First-principles data

| formula | space group | functional | remark | hole mass (harmonic mean over directions) [m_e] |
|---|---|---|---|---|
| Ga2InScO6 | R3 | WC | doubtful | 1.788 |